SrCaAu2Zn2 (space group P-3m1)
functional: DFT (r2SCAN)
states at the Fermi level per eV per atom of its element (Sr 4d): 0.68
states at the Fermi level per eV per atom of its element (Ca 3d): 0.52
states at the Fermi level per eV per atom of its element (Au 5d): 0.046
states at the Fermi level per eV per atom of its element (Zn 3d): 0.005

hexagonal CuMoP2 (space group P6_3/mmc, #194)
functional: DFT (r2SCAN)
states at the Fermi level per eV per atom of its element (Mo 4d): 0.44
states at the Fermi level per eV per atom of its element (Cu 3d): 0.24
states at the Fermi level per eV per atom of its element (P 3p): 0.22